Simulation summary

When Rb2Pt(CN)4 (Imma) is calculated with r2SCAN, the hole Fröhlich coupling constant is 11.5.
Experiment gives Fe2(SeO3)3 (phase not stated) a formation enthalpy of -1706.2 kJ/mol (298 K). When Fe2(SeO3)3 (P6_3/m) is calculated with LDA, the ΔE_f is -1.1 eV/atom.
In the lab, CuInTe2 (I-42d) shows an electronic permittivity of 9.2 (298 K). We ran r2SCAN+rVV10 with independent particles and G0W0's gap on CuInTe2 (I-42d) (on the r2SCAN+rVV10 structure) and found that its ε_inf is 10.4.
We ran r2SCAN+rVV10 and r2SCAN on K3BiAs6Se12 (P-3) and found that its polaron mass for holes is 1.9 m_0.
We ran r2SCAN with HSE06 band edges on Sr vacancy in alpha-NaFeO2-type SrHfN2 (R-3m) (remark: further charges may be stable) and found that its no. of unpaired electrons for defect charge +4 is 0.00, its no. of unpaired electrons for defect charge +2 is 2 and its no. of unpaired electrons for defect charge -2 is 0.00.
We ran r2SCAN with HSE06 band edges on Fe(In) in Bi3InO6 (R-3) (site 3a at 0 0 0, in the growth that favours it most) (remark: further charges may be stable) and found that its formation energy for E_F in the middle of the band gap is -0.03 eV.
We ran r2SCAN on ordered Sr0.5Ca0.5N2 (C2) and found that its root mean square displacement (RMSD) of N along the crystallographic a axis at 298 K is 0.100 Å, its rms displacement of N along the b axis at 298 K is 0.093 Å and its u_rms of N along c at 298 K is 0.095 Å.
We ran r2SCAN with HSE06 band edges on Ti(i) in Ca2TiO4 (Pnma) (remark: further charges may be stable) and found that its emission FWHM at 300 K for electron capture in charge state +4 is 0.67 eV.